Computed values

With DFT (r2SCAN), we obtain for intermetallic CaNi$_{4}$Ga$_{4}$ in No. 137 an electronic density of states at the Fermi level N(E$_{F}$) of 0.61 per eV per atom.

Calculations on CsYb3Se4 in P63/mmc with r2SCAN+rVV10 yield an electronic density of states at the Fermi level N(E$_{F}$) of 1.56 per eV per atom.

Calculations on ZrMn$_{2}$CP in No. 63 with DFT (r2SCAN) yield an electronic density of states at the Fermi level N(E$_{F}$) of 0.50 per eV per atom.

With DFT (r2SCAN), we obtain for the zirconium nickel telluride Zr$_{6}$NiTe$_{2}$ in No. 189 an electronic density of states at the Fermi level N(E$_{F}$) of 0.50 per eV per atom.

With DFT (r2SCAN), we obtain for intermetallic Ca$_{2}$InAl in No. 225 an electronic density of states at the Fermi level N(E$_{F}$) of 0.44 per eV per atom.

With DFT (r2SCAN), we obtain for the chromium tin selenide Cr$_{4}$SnSe$_{8}$ in No. 216 an electronic density of states at the Fermi level N(E$_{F}$) of 0.14 per eV per atom.

With DFT (r2SCAN), we obtain for the scandium rhodium indium silicide Sc$_{3}$RhIn$_{3}$Si$_{2}$ in No. 189 an electronic density of states at the Fermi level N(E$_{F}$) of 0.30 per eV per atom.

With DFT (r2SCAN), we obtain for the iron copper antimonide FeCuSb$_{4}$ in No. 10 an electronic density of states at the Fermi level N(E$_{F}$) of 0.43 per eV per atom.

Calculations on the nickel gold sulfide NiAuS$_{2}$ in No. 166 with DFT (r2SCAN) yield an electronic density of states at the Fermi level N(E$_{F}$) of 0.38 per eV per atom.

Calculations on intermetallic Ca$_{2}$PdGa$_{5}$ in No. 63 with DFT (r2SCAN) yield an electronic density of states at the Fermi level N(E$_{F}$) of 0.26 per eV per atom.

With DFT (r2SCAN), we obtain for Sr2Ag3ZnGa4 in P-4m2 an electronic density of states at the Fermi level N(E$_{F}$) of 0.42 per eV per atom.

Calculations on Ac$_{2}$Fe$_{2}$Ge$_{2}$N in No. 12 with DFT (r2SCAN) yield an electronic density of states at the Fermi level N(E$_{F}$) of 0.24 per eV per atom.

With DFT (r2SCAN), we obtain for intermetallic Zr$_{5}$Ti in No. 189 an electronic density of states at the Fermi level N(E$_{F}$) of 0.61 per eV per atom.

Calculations on intermetallic Ba$_{3}$Al$_{5}$ in No. 194 with DFT (r2SCAN) yield an electronic density of states at the Fermi level N(E$_{F}$) of 0.42 per eV per atom.

With DFT (r2SCAN), we obtain for the cobalt rhodium antimonide CoRhSb$_{2}$ in No. 164 an electronic density of states at the Fermi level N(E$_{F}$) of 0.47 per eV per atom.

With DFT (r2SCAN), we obtain for the lanthanum tin sulfide La$_{5}$Sn$_{3}$S in No. 193 an electronic density of states at the Fermi level N(E$_{F}$) of 0.49 per eV per atom.